Computed values

gaseous BCl2(hmds)⁻, doublet, anion of: (bis(trimethylsilyl)amino)dichloroborane by ωB97X-D3(BJ) (remark: the ion is at best metastable) → Hirshfeld spin population on the bis(trimethylsilyl)amido ligand 0.24